Ti₃CN₂ [#164], Cl substituting for N (ClN), 1 of 8 replaced by GGA-PBE => substitution energy 3.59 eV
InGa3N4 [P-43m] by GFN1-xTB (tight binding) => volume 13.8 Å³ per atom
B2 NiAl [Pm-3m] by WC => density of states within about 0.4 eV of the Fermi level 0.425 states/eV per atom
GeSnO₄ [#65], (010) slab, thickness t = 10.0 Å by rev-vdW-DF2 => electron affinity 6.34 eV